gaseous Ru(NH2)2⁻ (quartet, anion of: diamidoruthenium) was studied in ωB97X-D3(BJ) (remark: a structure keeps a stray imaginary mode), where its Hirshfeld charge on the Ru atom equals -0.15 e, its Hirshfeld charge on each amido ligand equals -0.42 e, its Hirshfeld spin population on the Ru atom equals 2.69 and its Hirshfeld spin population on each amido ligand equals 0.16.
gaseous P(SiH3) (name: (silyl)phosphorus) was studied in PBE0-D3(BJ)//ωB97X-D3(BJ) (remark: the singlet is spin-contaminated, so the true gap is probably about twice this), where its electronic energy of the singlet relative to the triplet equals 0.32 eV.